Computed values

compound & symmetry & system & theory & result \\
\hline
Zr2Co6B & Fm-3m & - & DFT-PBEsol & mean density of states in a window of roughly ±0.4 eV centred on E$_F$ 0.841 states/eV per atom; near-E$_F$ spin polarization -20.64 %; largest local spin magnetic moment μ$_{spin}$ 0.440 μ_B \\
δ-Sb$_2$Te & - & point defect Ti$_\text{Sb}$ (site 2 of 3), 1 in 24 & vdW-DF-cx & mean density of states in a window of roughly ±0.4 eV centred on E$_F$ 0.280 states/eV per atom; near-E$_F$ spin polarization 30.86 %; total spin moment per cell 1.001 μ_B; largest local spin magnetic moment μ$_{spin}$ 0.936 μ_B \\
rock-salt SeY & - & point defect S$_\text{Se}$, 1 in 27 & DFT-r2SCAN & mean density of states in a window of roughly ±0.4 eV centred on E$_F$ 0.449 states/eV per atom \\
Cu$_2$ScSi$_2$ & I4/mmm & - & DFT (LDA) & mean density of states in a window of roughly ±0.4 eV centred on E$_F$ 0.252 states/eV per atom \\
CaO$_4$Ti$_2$ & Cmcm & - & HSEsol & mean density of states in a window of roughly ±0.4 eV centred on E$_F$ 0.080 states/eV per atom \\
ordered In$_{1.5}$Al$_{2.5}$N$_3$P & P3m1 & neutral point defect Al$_\text{In}$ (site 2 of 3), 64-atom cell & vdW-DF2 & mean density of states in a window of roughly ±0.4 eV centred on E$_F$ 0.060 states/eV per atom \\
Ca$_3$N$_8$Ta$_3$W & R$\bar{3}$m & point defect O$_\text{N}$ (6-fold site), 1 in 16 & DFT-HSE06 & mean density of states in a window of roughly ±0.4 eV centred on E$_F$ 0.312 states/eV per atom \\
IrMoO$_6$ & P4/mnc & - & DFT-r2SCAN & mean density of states in a window of roughly ±0.4 eV centred on E$_F$ 0.425 states/eV per atom \\
AsGaInN & P3m1 & point defect Cd$_\text{In}$, 1 in 9 & DFT-r2SCAN & mean density of states in a window of roughly ±0.4 eV centred on E$_F$ 0.110 states/eV per atom \\
GaPt$_8$ & I4/mmm & - & DFT-HSE06 & mean density of states in a window of roughly ±0.4 eV centred on E$_F$ 0.717 states/eV per atom \\
1T-PdTe$_2$ & - & point defect Ga$_\text{Pd}$, 1 in 9 & MS-PBEl & mean density of states in a window of roughly ±0.4 eV centred on E$_F$ 0.462 states/eV per atom \\
Sc$_6$Te$_2$Zn & P$\bar{6}$2m & - & vdW-DF-cx & mean density of states in a window of roughly ±0.4 eV centred on E$_F$ 1.180 states/eV per atom \\
2H-S$_2$Ta & P6$_3$/mmc & point defect Sn$_\text{S}$, 25% Sn & r2SCAN+D3(BJ) & mean density of states in a window of roughly ±0.4 eV centred on E$_F$ 0.503 states/eV per atom \\
AgAu$_9$In$_2$ & P4/mmm & - & OFR2 & mean density of states in a window of roughly ±0.4 eV centred on E$_F$ 0.317 states/eV per atom \\
Se$_2$Ta & P$\bar{6}$m2 & point defect Cd$_\text{Ta}$ (site 3 of 3), 1 in 12 & r2SCAN+D3(BJ) & mean density of states in a window of roughly ±0.4 eV centred on E$_F$ 0.579 states/eV per atom \\
PtZn3 & Pm-3m & Cu substituting for Pt, 1 in 8 & DFT-PBEsol & mean density of states in a window of roughly ±0.4 eV centred on E$_F$ 0.291 states/eV per atom \\